DFT results

The Ge_Si–B_Si pair in alpha-quartz silica (charge 0, spin 1/2, about C1 symmetry, nucleus: Si with 4 O at 1.61 to 1.62 Å, 3.33 Å from the atom with the most spin) was studied in PBEsol on HSE06 geometries, where its net spin on the atom (in its Voronoi cell) equals 0.000 electrons. The O_i–Al_Si pair in silicon (charge 0, spin 1/2, about Cs symmetry, nucleus: Si with 3 Si at 2.31 to 2.34 Å and 1 Al at 2.55 Å, with the most spin) was studied in DD-PBE0 on HSE06 geometries (remark: this charge is never the stable one; probably depends on the cell's size; sensitive to the k-mesh), where its net spin on the atom (in its Voronoi cell) equals 0.208 electrons. The H_i–Mg_Hf pair in monoclinic hafnium oxide (charge 0, spin 1/2, about C1 symmetry, nucleus: Hf with 7 O at 2.04 to 2.27 Å, 2.1 Å from the atom with the most spin) was studied in DD-PBE0 on HSE06 geometries (remark: this charge is never the stable one), where its net spin on the atom (in its Voronoi cell) equals -0.008 electrons. The N_i–C_i pair in 4H-silicon carbide in P63mc (4H polytype, charge 0, spin 1/2, about C1 symmetry, nucleus: C with 1 N at 1.43 Å, 1 C at 1.50 Å and 2 Si at 1.84 to 1.85 Å, 1.5 Å from the atom with the most spin) was studied in r²SCAN on HSE06 geometries (remark: this charge is never the stable one), where its net spin on the atom (in its Voronoi cell) equals 0.040 electrons. A Mg_Hf center in ordered Hf0.5Zr0.5O2 in Pc (polar orthorhombic phase, Hf and Zr in alternate (001) planes, charge -1, spin 1/2, about C1 symmetry, nucleus: Hf with 7 O at 2.03 to 2.26 Å, 2.26 Å from the atom with the most spin) was studied in PBEsol on HSE06 geometries, where its net spin on the atom (in its Voronoi cell) equals -0.010 electrons. Within r²SCAN on HSE06 geometries, Si on Al's site in α-Al2O3 in R-3c (charge 0, spin 1/2, about C3 symmetry, nucleus: Si with 3 O at 1.73 Å, part of the defect and with the most spin) (remark: this charge is never the stable one) is found to have a net spin on the atom (in its Voronoi cell) of 0.518 electrons. An Au_Si center in beta-silicon nitride (charge -2, spin 1/2, about C1 symmetry, nucleus: Si with 4 N at 1.66 to 1.75 Å, 3.17 Å from the atom with the most spin) was studied in PBEsol on HSE06 geometries, where its net spin on the atom (in its Voronoi cell) equals 0.005 electrons. The H_i–V_As pair in gallium arsenide (charge +1, spin 1/2, about Cs symmetry, nucleus: As with 4 Ga at 2.45 Å, 6.22 Å from the atom with the most spin) was studied in HSE06 (remark: this charge is never the stable one), where its net spin on the atom (in its Voronoi cell) equals 0.017 electrons, its net s spin on the atom (in its PAW sphere) equals 0.002 electrons and its net p spin on the atom (in its PAW sphere) equals 0.007 electrons.